{"compound": "Mn5FeGe2", "space_group": "P-4m2", "method": "r2SCAN meta-GGA", "compression modulus [GPa]": 87}
{"compound": "Tb3Fe2Si3", "space_group": "Cmcm, orthorhombic", "method": "r2SCAN meta-GGA", "remark": "4f moments left out", "net spin moment [μB/atom]": 0.00}
{"compound": "CaSc2Ni", "space_group": "Cmcm, orthorhombic", "method": "r2SCAN meta-GGA", "enthalpy of formation [eV/atom]": -0.09}
{"compound": "Au2O3Se3S", "space_group": "P1, triclinic", "method": "r2SCAN+rVV10", "crystallographic density Dx [g/cm³]": 6.59, "energy relative to the most stable decomposition products [meV/atom]": -4}